Calculated properties

With r2SCAN, we obtain for As substituting for Si in Ru2GeSi in P4/mmm (12.5% As) a unit-cell parameter a of 2.969 Å, a c of 5.967 Å, a mean dopant-site bond length (CN = 8) of 2.572 Å and a relative change in volume per atom of 0.930 %.
With SevenNet-0 (machine-learned potential), we obtain for a (100) slab of tin dioxide in P4$_2$/nmc, tetragonal (14.4 Å film) a surface energy of 0.75 J m⁻².